Computed values

* Ti₂VMoC₄ [R3m, rhombohedral]: DFT (PBEsol) formation energy -0.61 eV/atom
* CaMgPH [P4/nmm, tetragonal]: hybrid DFT (HSE06) (remark: without LO-TO splitting) highest zone-center phonon 930 cm-1